DFT (r2SCAN) gives B transport along the Σ11 (113)/[1-10] symmetric tilt grain boundary in face-centred cubic Ir (remark: this method missed its lab check) a B interstitial migration barrier along [1-10] of 2.16 eV and a B interstitial migration barrier along [33-2] of 2.63 eV.